Q: What does r2SCAN + SOC give for C₁₂H₁₁ClN₄O₂ (space group P1̄, #2)?
A: The spin splitting ΔE_VB is 0.00 meV, the VB spin-splitting coefficient α is 0.00 eV Å, the conduction band spin-splitting energy is 0.00 meV and the conduction band spin splitting parameter α_c is 0.00 eV Å.